DFT results

Formula & Space group & Case & Functional & Remark & Result & measured \\
\hline
InAuAgSn & P3m1 & - & PET-MAD-S 1.6 (machine-learned potential) & - & volume 23 Å³/atom & - \\
VMoC & No. 119 & - & r2SCAN & - & computed band gap 0.0 eV & VMoC (hexagonal): band gap = 0 eV (a metal, no gap) \\
ZrTaC$_2$ & No. 129 & - & r2SCAN & - & energy of formation -0.9 eV/atom & - \\
antifluorite Li$_2$Se & - & +0.8% uniaxial strain along [001] & PBE & doubtful & mean electron mass 0.38 m_e & - \\